{"compound": "BaBi2O4Cl", "space_group": "Cmmm", "method": "r2SCAN+rVV10", "volumetric mass density [g cm⁻³]": 7.28, "energy relative to the most stable decomposition products [meV atom⁻¹]": 214, "cohesive energy [eV atom⁻¹]": 4.17, "electronic DOS g(EF) [per eV per atom]": 0.20}
{"compound": "CaW2O7", "space_group": "R-3m", "method": "DFT-PBE", "volumetric mass density [g cm⁻³]": 3.37, "cohesive energy [eV atom⁻¹]": 6.50}
{"compound": "Na2GeTeO6", "space_group": "No. 146", "method": "r2SCAN+rVV10", "volumetric mass density [g cm⁻³]": 4.81, "energy relative to the most stable decomposition products [meV atom⁻¹]": -45, "cohesive energy [eV atom⁻¹]": 4.33}
{"compound": "IrNiCo2Fe4", "space_group": "No. 123", "method": "DFT-r2SCAN", "volumetric mass density [g cm⁻³]": 10.19, "cohesive energy [eV atom⁻¹]": 5.12, "electronic DOS g(EF) [per eV per atom]": 0.948}